[HSE06 hybrid DFT] near-interface N vacancy in Al2O3/GaN(0001), d = 6.2 Å from interface 2 into GaN, (000-1) N-face of GaN abutting Al2O3, NN: 4 Ga (remark: one site in one model; this method missed its lab check): ε_vert(+1→0) − E_VBM(GaN) = 3.69 eV, E_relax after vertical transition (+1 → 0) = 0.68 eV, ε_vert(0→+1) − E_VBM(GaN) = 2.18 eV, E_relax after vertical transition (0 → +1) = 0.83 eV, ΔQ (+1/0) = 3.3 amu^½ Å
[r²SCAN-D4//ωB97X-D3(BJ)] the gas-phase dissociation InBr3(thf) → InBr3 + THF, thf: tetrahydrofuran (remark: not checked against measurements): D_0 = 1.08 eV
[LAK + Boltzmann transport with a constant relaxation time] SrGa2 in P6/mmm, r2SCAN structure (remark: the same calculation in r2SCAN missed its lab check on Hall coefficients for a constant mean free path; the mean Hall coefficient's sign depends on the scattering that is assumed; so anisotropic that a polycrystal's value can lie far from the mean): ordinary R_H at 295 K (H ∥ a, low-field limit, negative if electron-like) = -4.62 ×10⁻¹⁰ m³/C, normal Hall coefficient at 295 K in a weak magnetic field parallel to c (negative for n-type conduction) = 16.9 ×10⁻¹⁰ m³/C, low-field ordinary Hall constant at 295 K, averaged over field directions (positive if hole-like) = 2.56 ×10⁻¹⁰ m³/C
[r2SCAN meta-GGA] melt-quenched amorphous InGaZnO4 (quench rate 270 K/ps), O atom (bonded to 1 In, 1 Ga and 2 Zn; to 2 In, 1 Ga and 1 Zn without the defect; 3.74 Å from the defect) at interstitial H (charge -1; as a hydroxyl; nearest metals Ga at 2.5 Å, Zn at 2.6 Å, Zn at 2.7 Å, In at 2.7 Å and Zn at 2.8 Å) (remark: not checked against measurements; a learned potential made the glass; it may ionize in a larger cell; metals trap two of the electrons, and in HSE06 such forms are almost never as stable as charge +1; includes a lasting rearrangement of the glass; without the cell's charged background, about 0.2 eV higher per unit of positive charge; with the core hole its sign may differ): O 1s binding energy shift in the initial-state approximation, relative to the O mean in the pristine film = 0.08 eV, initial-state chemical shift of the O 1s XPS binding energy from the same atom's defect-free value = 0.34 eV